First-principles data

TlBa2InO5 [Ima2] by r2SCAN → a-axis electron effective mass 0.25 m_0, electron effective mass along [010] 0.32 m_0, electron effective mass along c 0.32 m_0
ZrRh3B [Pm-3m] by r2SCAN → imaginary part of the dielectric constant due to interband transitions at 3 eV 36, imaginary part of the dielectric constant due to interband transitions at 5 eV 11
Rb2SbBr6 [Fm-3m, No. 225] by r2SCAN+rVV10 → Rb 4p orbital occupancy per atom 6.0, occupied Rb 4p band center relative to the Fermi level -10.53 eV, Sb 5s orbital occupancy per atom 1.7, occupied Sb 5s band center relative to the Fermi level -9.19 eV, Sb 5p orbital occupancy per atom 2.3, Br 4p orbital occupancy per atom 5.4
ZrMg2 [I4/mmm, No. 139] by r2SCAN → absolute value of the nuclear quadrupole coupling constant of zirconium 12.4 MHz, max. NQR freq. (Zr) 3.55 MHz